Computed values

According to r2SCAN + spin-orbit coupling, CrPd6Sb in P4/mmm, tetragonal has a Cr orbital magnetic moment (spin quantization axis along c) of 0.018 μB and an orbital moment μ_L of Cr for spins parallel to the a axis of 0.016 μB.
According to r2SCAN + spin-orbit coupling, CrPdAs in P-62m, hexagonal has a Cr orbital magnetic moment (spin quantization axis along c) of -0.012 μB and an orbital moment μ_L of Cr for spins parallel to the a axis of -0.012 μB.
At the r2SCAN with HSE06 band edges level, O on N's site in Zr2N2Se in P63/mmc (in the growth that favours it most) (remark: further charges may be stable; Its formation energy is below zero at every Fermi level, so either the crystal takes up this defect in bulk, or a competing phase that would limit it isn't listed) shows a defect formation energy at the valence band maximum (q = 0) of -0.17 eV.
At the r2SCAN+rVV10 level, a PdSb2(111)/FeBO3(0001) junction shows an interfacial dipole of -1.69 eV.
At the DFT-HSE06 level, an indium-on-sulfur antisite defect in roquesite (copper indium sulfide) shows a trap level E_t − E_v (+/0) of 0.92 eV and a trap depth E_c − E_t (+/0) of 0.28 eV.
According to r2SCAN + spin-orbit coupling, RaSrMn2O6 in P63/mmc, hexagonal has a MAE density of 0.051 MJ/m³ and a magnetic anisotropy ΔE of 0.020 meV per magnetic atom.
According to DFT-r2SCAN, La2CoSi in Amm2, orthorhombic has an antiferromagnetic ordering temperature of 110 K, a magnetic transition temperature from mean-field theory (MFT) of 202 K, a magnon bandwidth of 339 meV and a maximum magnon velocity of 83 km/s.
According to DFT-r2SCAN, RbGa3 in I-4m2, tetragonal has a √⟨u²⟩ per Cartesian component for Rb at 0 K of 0.053 angstrom and a √⟨u²⟩ per Cartesian component for Ga at 0 K of 0.047 angstrom.
At the r2SCAN+rVV10 level, Ba3Pt in Cmmm, orthorhombic shows a ρλ along the worst axis of 70.3 ×10⁻¹⁶ Ω m².
According to DFT-r2SCAN, RbOsIrP2 in I-4m2, tetragonal has a magnitude of C_Q(Os) of 380 MHz, a highest ν_NQR(Os) of 190 MHz, an electric field gradient V_zz at Ir of 24.6 ×10²¹ V/m², an iridium electric field gradient (EFG) asymmetry parameter of 0.00, a magnitude of C_Q(Ir) of 486 MHz and a highest ν_NQR(Ir) of 243 MHz.
At the r2SCAN + spin-orbit coupling level, ScNi5 in P6/mmm, hexagonal shows a MAE density of 0.24 MJ/m³, a magnetic anisotropy ΔE of 0.022 meV per magnetic atom and a magnetocrystalline anisotropy field μ₀H_A of 2.1 T.
At the DFT-r2SCAN level, Li3PbMnO6 in P1, triclinic shows a density of states effective mass for electrons of 14 mₑ, an effective density of states at the conduction band edge at 300 K of 1.3e+21 cm^-3, a separation between the lowest conduction band and the next one of the same spin of 1.19 eV, a hole eff. mass of 5.6 mₑ, a hole density-of-states effective mass of 5.2 mₑ and an effective density of states in the valence band at 300 K of 3e+20 cm^-3.
At the r2SCAN + spin-orbit coupling level, Sr3CrTi2O9 in C2/m, monoclinic shows an orbital magnetic moment of chromium with spins along the b axis of -0.041 μB and a m_orb(Cr) for M ∥ [102] of -0.041 μB.
According to r2SCAN with HSE06 band edges, a native tantalum interstitial in M'-type yttrium tantalate (under the most favorable growth conditions for the defect) has a defect formation energy at the valence band maximum (q = +1) of 0.33 eV.
According to DFT-r2SCAN, SrRuIr2Ga4 in R-3m, rhombohedral has an electric field gradient V_zz at Ir of -1.11 ×10²¹ V/m², an iridium electric field gradient (EFG) asymmetry parameter of 0.00, a magnitude of C_Q(Ir) of 22.0 MHz and a highest ν_NQR(Ir) of 11.0 MHz.
At the DFT-r2SCAN level, BaC4O4 in I4/mcm (at 600 K) shows a heat-carrier mean free path (median) of 14 nm and a median phonon scattering time for heat-carrying modes of 4.4 ps.